Calculated properties

## Al2Ga4P3As3 [Pm], Sn_Al (next to 2 As and 2 P), site fraction 1/4
PET-OMat-S+D3(BJ) (machine-learned potential) results
substitution energy: 1.34 eV

## Ti6Ge2Si [P31m]
HISS results
density of states within about 0.4 eV of the Fermi level: 0.433 states/eV per atom

## V2TaGe6(001) [C222], 13.2 Å slab
MACE-MPA-0 (machine-learned potential) results
surface energy: 1.13 J/m2

## MnPdP [P31m], neutral P vacancy (3-fold site), 27-atom cell
HSE06 results
density of states within about 0.4 eV of the Fermi level: 0.302 states/eV per atom
spin polarisation near the Fermi level: 11.17 %
net spin moment of the cell: 35.55 μB
largest spin moment on one atom: 4.113 μB